Simulation summary

Within rev-vdW-DF2, In2Ga4P3Bi3 (#156) is found to have a near-Fermi-level density of states (DOS, window half-width ≈ 0.4 eV) of 0.154 states/eV per atom.
Within r2SCAN50, Rb2TeI6 (Fm-3m) (on the lattice of Cs2TeI6) is found to have a calculated min. direct gap of 4.124 eV.